Calculated properties

r²SCAN gives an O atom (bonded to 2 Ga and 1 Zn; 3.17 Å from the defect) (the higher in shift of 2 such) at an O vacancy (charge +2; the missing O was bonded to 1 In and 2 Ga; nearest metals In at 2.3 Å, Ga at 2.5 Å, Zn at 2.9 Å, Ga at 3.1 Å and Ga at 3.5 Å) in low-density a-InGaZnO4 (ρ = 5.53 g/cm³) (remark: not checked against measurements; a learned potential made the glass; without the cell's charged background, about 0.2 eV higher per unit of positive charge; with the core hole its sign may differ) an initial-state O 1s binding-energy shift (relative to its element's mean in the defect-free film) of 0.44 eV and an initial-state O 1s binding-energy shift (relative to the same atom without the defect) of 0.14 eV.